DFT results

| Compound | Space group | System | Functional | Remark | Net moment [μB/atom] |
|---|---|---|---|---|---|
| Gd3ScO | Pm-3m | -1.2% biaxial strain in the (001) plane | GGA-PBEsol | not the ground state | 4.31 |
| VAu7 | Fm-3m | on the lattice of VRh7 | GGA-PBEsol | - | 0.42 |